Interstitial Ar in TiAl3 (I4/mmm) (most stable site, Ar takes a site of Al and pushes that atom out, Ar next to 4 Ti and 8 Al, host Al displaced off the lattice sites, Ar taken from Ar gas) was studied in PBEsol on rescaled r2SCAN geometries (remark: not checked against measurements; the lowest interstitial has a host atom off its site, which may take a high barrier to reach; in the undisturbed crystal it would dissolve less, bind to vacancies much more strongly and perhaps move faster), where its solution energy without ZPE correction equals 8.08 eV and its ZPE-corrected solution energy (ZPE from r2SCAN) equals 8.10 eV.

Within rev-vdW-DF2, the band of the Hf-Cl stretch of Cl bonded to Hf (mixed with the torsion of OH bonded to Si; one mode per cell) at the reacting site after the step O-HfCl3* + O → O-HfOCl2* + Cl (earlier: HfCl4 binds at O-H and loses Cl as HCl) on α-cristobalite SiO2(101) with 4.9 single silanols per nm² (1.6 nm² cell) (remark: the product may have lower forms) is found to have an average length of the bonds undergoing the stretching vibration of 2.378 Å.

A Zn atom (bonded to 4 O at 1.89 to 2.20 Å) in amorphous Ga-Zn-O with Ga:Zn = 1:2 (pristine, quenched model 5) was studied in HSE06 on r2SCAN geometries (remark: such values missed their lab check; a learned potential made the glass), where its nuclear quadrupole coupling constant C_Q of ⁶⁷Zn equals 30.1 MHz.

Rh(CH2CHCH2)(CO)2(ads) → Rh(CO)2(ads) + CH2CHCH2(ads) on O-covered Rh(211), initial O coverage 7.5 atoms nm⁻² (supercell area of 1.07 nm²) was studied in harmonic transition-state theory on optB88-vdW//rev-vdW-DF2 (remark: the same calculation in rev-vdW-DF2 missed its lab check on clean surfaces' barriers; the layer rearranges into a higher form than its reference, and a lower one may exist; may be too fast, as any rise to the separated fragments isn't counted), where its log₁₀ of the forward rate constant kf (s⁻¹) at 200 °C equals 12.0, its log₁₀ of the forward rate constant kf (s⁻¹) at 300 °C equals 12.3, its log₁₀ of the forward rate constant kf (s⁻¹) at 400 °C equals 12.5 and its base-10 logarithm of the reaction probability per incident gas molecule at 300 °C, if not blocked by the layer equals 0.0.

Within r2SCAN+rVV10, the reaction Cl* + H* → HCl(g) (recombinative desorption) at a threefold atom at the trench's edge and the dimer atom that it bears (In-Cl and As-H) on otherwise bare β2(2×4)-reconstructed InAs(001) surface (2.96 nm² supercell) (remark: not checked against measurements) is found to have an energy change of reaction, final state = separated products of 1.29 eV, a pre-desorption reaction energy (to adsorbed products) of 0.96 eV and an E_des (product) of 0.33 eV.

An O atom (bonded to 3 Ga; 2.72 Å from the defect) at an O vacancy holding one H (charge +1; as H on metal; the missing O was bonded to 3 Ga; nearest metals Ga at 1.7 Å, Ga at 2.7 Å, Ga at 2.8 Å, Ga at 3.1 Å and Ga at 3.4 Å) in amorphous Ga-Zn oxide (Ga:Zn = 5:1) was studied in LAK on r2SCAN geometries (remark: such values missed their lab check; a learned potential made the glass), where its ¹⁷O C_Q equals 4.76 MHz.

Within DFT (r2SCAN), Al2MgO4 (Fd-3m, no. 227) (spinel structure, sheared along [-1-12] on (111), with the other stress components free to relax) (remark: past the first instability in r2SCAN) is found to have an effective elastic constant of the slowest sound wave at shear strain γ = 24.5% of -6.2 GPa and an effective elastic constant of the slowest sound wave at shear strain γ = 28% of -18.6 GPa.

Within r2SCAN+rVV10, an O atom (bonded to C and Si) of intact adsorbed (3-aminopropyl)triethoxysilane on Ru(0001)-p(2×2)-O (θ = 1/4, hcp sites) (surface coverage 0.57 nm⁻²) is found to have an O–C bond length of 1.44 Å, an O–Si bond length of 1.63 Å and a z − z(top heavy atom of the adsorbate-free surface) of 3.6 Å.

A rhenium-for-aluminum substitution in sapphire (Al2O3) (charge -1, spin 1/2, about C1 symmetry, nucleus: Al with 6 O at 1.85 to 2.00 Å, 3.55 Å from the atom with the most spin) was studied in hybrid DFT (HSE06) (remark: the isotropic part lacks core polarization), where its a_iso(²⁷Al) equals 18.0 MHz and its ²⁷Al anisotropic hyperfine constant b (A∥ = a + 2b) equals 1.29 MHz.

Within DFT (PBEsol), vacancy-compensated Zn-doped Hf0.5Zr0.5O2 in the antipolar Pbca structure, 3.12% Zn on cation sites, 1.56% V_O on O sites (lattice-matched to the polar phase's (111) plane under -2% biaxial strain, own minimum-energy orientation, cation disorder from a single Zr16Hf15ZnO63 SQS) (remark: not checked against measurements) is found to have a relative energy with respect to the ferroelectric Pca2_1 film of -16.9 meV per formula unit.

CH3OH adsorbed on the Ir(111) surface precovered with 9.7 × 10^14 O atoms/cm² (supercell area of 1.03 nm²) was studied in RPBE//rev-vdW-DF2 (remark: the same calculation in rev-vdW-DF2 missed its lab check on clean surfaces; the layer rearranges into a higher form than its reference, and a lower one may exist; the search may have missed a lower arrangement of the layer), where its energy of adsorption (negative = exothermic) equals 0.18 eV and its coverage-induced change in adsorption energy from the clean surface (positive if weaker) equals 0.22 eV.

Within HSE06+D3(BJ), V_O near the interface of amorphous Al2O3 deposited on monolayer MoS2 (a-Al2O3 side, 2.8 Å from interface 2, site with 3 Al nearest neighbors) (remark: one site in one model; this method missed its lab check) is found to have an a_iso (27Al, atom with the most spin, q = +1) of 1104.9 MHz.

A carbon-for-oxygen substitution complexed with a carbon-for-oxygen substitution in HfO2 (Pca2_1, no. 29) (charge -2, at a 3-fold site of O and a 4-fold site of O, C1 symmetry, local vibrational mode: the highest of 2, mainly a stretch of C-C) was studied in DFT (r2SCAN) (remark: its lab check passed, but had no case like this), where its ω_harm equals 987 cm⁻¹ and its harmonic frequency with both ¹²C atoms of the defect replaced by ¹³C equals 949 cm⁻¹.

Within HISS, W on Hf's site next to interstitial H in HfZrO4 (Pc) (net spin 2 μB at charge +1 and 1 μB at charge 0, in a metastable form at charge 0) (remark: such barriers missed their lab check, and real ones can be far lower) is found to have a ΔEb for electron capture, q = +1 (classical, from potential energy curves along the configuration coordinate) of 0.00 eV and a non-radiative electron-capture barrier by Marcus theory, starting from charge state +1 of 0.01 eV.

A platinum-for-zinc substitution in Zn3MgSe4 (P-43m, no. 215) (ordered phase of the alloy) was studied in r2SCAN with HSE06 band edges, where its maximum stable charge state equals 1 e.

Within hybrid DFT (HSE06), N on C's site next to S on C's site in 4H-SiC (P63mc) (in its lowest form at each charge) (remark: not checked against measurements) is found to have a transition level ε(0/+) measured from the VBM of 3.02 eV, a linear pressure coefficient of ε(+1/0) − E_VBM of 5 meV/GPa and a pressure dependence of the (+1/0) level depth below EC, d(EC − ET)/dP of -2 meV/GPa.

amorphous Ru36Si54O10 (melt-quenched) was studied in LDA on PBEsol geometries (remark: its elements have begun to separate, so it may depend on the cell's size; a learned potential made the glass), where its DOS at the Fermi level equals 0.28 states/(eV atom).

Within B3LYP-D4/C-PCM, aqueous-phase Si–O bond scission in the SiO2 cluster model Si(OH)F2-OSiH3 by HF in the presence of H3PO4 (associative reaction path, 1 M etchant as a preformed complex, 3 added explicit waters) (remark: this method missed its lab check) is found to have a free energy difference at 25 °C between the two points that fix the ωB97M-V barrier (upper minus lower) of 41.7 kJ mol⁻¹.

Within B2GP-PLYP-D3(BJ)//ωB97X-D3(BJ), gaseous NbF5(NCMe) (name: (acetonitrile)pentafluoroniobium) (remark: not checked against measurements) is found to have an adiabatic ionization energy (rearranged cation) of 11.87 eV, a vertical first electron affinity of 0.32 eV and a negative-ion vertical detachment energy (ion made up of loosely held fragments) of 3.02 eV.

A zinc-for-gallium substitution complexed with the lithium interstitial in zinc-blende GaAs (F-43m, no. 216) (global-minimum configuration found for each charge state) was studied in DFT (r2SCAN), where its defect relaxation volume for q = 0 equals 6.8 Å3, its minimum dE_f/dε over defect orientations for biaxial tensile strain in the (001) plane, charge state 0 equals -37 meV/%, its max. slope of formation energy vs. (001) biaxial tensile strain across orientational variants of the defect, charge 0 equals -34 meV/%, its lowest slope of formation energy vs. tensile strain among defect orientations, uniaxial stress along [110], charge 0 equals -20 meV/% and its highest slope of formation energy vs. tensile strain among defect orientations, uniaxial stress along [110], charge 0 equals -17 meV/%.

N on O's site (1.9 Å into the amorphous Al2O3 from the electrode's outer plane; nearest its centre are N at 0.0 Å, Ti at 1.8 Å and Al at 1.8 Å) in a stack of amorphous Al2O3 between TiN(001) electrodes with 5.2 more O per nm² was studied in PBEsol on r2SCAN geometries (remark: atoms' shifts narrowly missed their lab check; one small model of the interface; the stack has a lower, rebuilt form), where its defect-induced initial-state Ti 2p CLS of a single atom at 1.8 Å from the centre of the defect equals -1.03 eV, its defect-induced initial-state Al 2p CLS of a single atom at 1.8 Å from the centre of the defect equals -0.41 eV, its defect-induced initial-state Al 2p CLS of a single atom at 1.9 Å from the centre of the defect equals -0.29 eV, its defect-induced initial-state O 1s CLS of a single atom at 2.7 Å from the centre of the defect equals -0.01 eV, its average initial-state O 1s BE shift due to the defect for 2 atoms 2.8 Å from its center equals -0.06 eV and its defect-induced initial-state N 1s CLS of a single atom at 2.8 Å from the centre of the defect equals -0.10 eV.

The reaction NH2N(CH3)2(g) → NH2* + N(CH3)2* (dissociative adsorption; NH2 goes to the Al rest atom and N(CH3)2 to the Al adatom) at an adatom and the nearest rest atom (bare Al and bare Al) on clean 2×2-reconstructed AlN(0001) with aluminum adatoms (cell area 1.00 nm²) was studied in RPBE//r2SCAN+rVV10 (remark: not checked against measurements), where its initial-state adsorption energy ΔE_ads (negative if energetically favourable) equals -0.71 eV and its ΔE_rxn (separated reactants → product) equals -3.81 eV.

Within ωB97X-D3(BJ), the gas-phase formation of BCl(CH3)2 and Al(CH3)2Cl from BCl2CH3 and Al(CH3)3 via ligand exchange is found to have a ΔS of reaction at 1 bar and 298 K of 8.4 J/(mol K) and a vibrational zero-point term in ΔrH of 4.9 kJ mol⁻¹.

Within HSE06 on r2SCAN geometries, an O atom (bonded to 2 In and 1 Ga; 3.12 Å from the defect) at an O vacancy (charge +2; the missing O was bonded to 1 In and 2 Ga; nearest metals Ga at 2.1 Å, In at 2.3 Å, Ga at 2.4 Å, Ga at 3.0 Å and In at 3.5 Å) in amorphous In-Ga-O with In:Ga = 1:1 (remark: such values missed their lab check; a learned potential made the glass) is found to have a ¹⁷O C_Q of 5.96 MHz.

A free-standing 1.16 nm diameter [2-1-10] nanowire of Al3Cu2 (P-3m1, no. 164) (30 atoms/cell, cell formula Al18Cu12) was studied in RPBE on rescaled r2SCAN geometries (remark: this method missed its lab check on elements' work functions), where its work function equals 4.19 eV.

Within DFT (r2SCAN), cleavage on the (111) plane of GaNi (Pm-3m, no. 221) (for a stepped cleave in a cell measuring 4.07 by 7.05 Å) (remark: not checked against measurements) is found to have an ideal work of separation to form two relaxed surfaces in the most favorable configuration found with r2SCAN of 2.89 J m⁻².

2H-MoS2 (P63/mmc) substitutionally doped with niobium to 5.8×10²⁰ cm⁻³ (3.12% of the molybdenum sites) (bulk layered structure, periodically repeated neutral impurities, r2SCAN+rVV10 lattice of the pure host, spin-orbit coupling not included) was studied in LAK on r2SCAN+rVV10 geometries (remark: not checked against measurements), where its theoretical energy gap of the pure host crystal equals 1.080 eV.

the reaction Pt(Cp)* + O* → Pt* + cyclo[CH(O)CHCHCHCH]* on Pt(111) was studied in harmonic transition-state theory on RPBE//rev-vdW-DF2 (remark: the saddle is only one stage's, and another may be higher; a much lower path may exist; DFT didn't follow the whole path), where its log10 k_fwd (s⁻¹ per site, unit coverages) at 200 °C equals -7.7, its log10 k_fwd (s⁻¹ per site, unit coverages) at 300 °C equals -4.3, its log10 k_fwd (s⁻¹ per site, unit coverages) at 400 °C equals -1.9 and its log10 kb (s⁻¹ per site, unit coverages) at 300 °C equals 5.2.

An In atom (bonded to 6 O at 2.11 to 2.51 Å) in a-InGaZnO (In:Ga:Zn = 5:1:3) (pristine, quenched model 6) was studied in DFT (r2SCAN) (remark: such values missed their lab check, which had only other elements; a learned potential made the glass; the sign means little, as η is near 1), where its QCC C_Q for In-115 equals -198 MHz and its η (EFG) equals 0.99.

One H2 molecule in non-crystalline Zr2Al2O7 (one amorphous cell, at the diffusion path's bottleneck, nearest atom 1.78 Å from its center in the gas-free matrix, minimum penetrant–matrix distance H–O 1.82 Å) was studied in transition-state theory on r2SCAN+rVV10 (remark: not checked against measurements; a learned potential made the glass; for the intact gas, which may also react with the glass; the gas only turns or shifts at the saddle; uncertain by an order of magnitude or more; a real film may be far more permeable), where its log₁₀[P/(mol m⁻¹ s⁻¹ Pa⁻¹)] (that cell, dilute gas, 25 °C) equals -55.2, its log₁₀[P/(mol m⁻¹ s⁻¹ Pa⁻¹)] (that cell, dilute gas, 200 °C) equals -39.9 and its log₁₀[P/(mol m⁻¹ s⁻¹ Pa⁻¹)] (that cell, dilute gas, 400 °C) equals -32.2.

An O atom (bonded to 4 In; to 3 In and 1 Zn without the defect; 2.11 Å from the defect) at an O vacancy holding one H (charge -1; as H on metal; the missing O was bonded to 2 In and 2 Zn; nearest metals Zn at 2.1 Å, Zn at 2.2 Å, In at 2.5 Å, In at 2.5 Å and In at 3.2 Å) in amorphous In-Zn-O with In:Zn = 2:1 was studied in HSE06 on r2SCAN geometries (remark: such values missed their lab check; a learned potential made the glass; the structure isn't a minimum in HSE06; it may ionize in a larger cell; metals trap two of the electrons, and in HSE06 such forms are almost never as stable as charge +1; includes a lasting rearrangement of the glass), where its ¹⁷O C_Q equals 5.42 MHz.

Within r2SCAN+rVV10, one triplet O2 molecule in amorphous ZrO2 (at one cell's bottleneck, in a ring of 4 Zr and 4 O atoms, centred 1.69 Å from the nearest atom of the undisturbed glass, closest contact O to O 2.18 Å, at the transition state) (remark: a learned potential made the glass; bonds of the glass change; the search can miss sites where the gas takes an electron or reacts; for the intact gas, which may also react with the glass; the gas is partly an ion, which semilocal DFT favours; some of the gas's spin passes to the glass; a lower path may be missing) is found to have a net charge of the molecule from Bader analysis of -0.66 e, a ratio of the molecule's spin magnetic moment to its gas-phase value of 0.62, a length of the intramolecular bond (r_intra) of 1.326 Å, a maximum displacement d_max of any glass atom of 0.93 Å and a host strain energy of 2.13 eV.